Computed values

| Crystal | Symmetry | Theory | Shear modulus [GPa] | Modulus of elasticity [GPa] |
|---|---|---|---|---|
| orthorhombic Se5Sn2Sr | Pbam | r2SCAN+rVV10 | 10 | 28 |
| rhombohedral Sb2Sr10Te7 | R-3m | r2SCAN+rVV10 | 20 | 50 |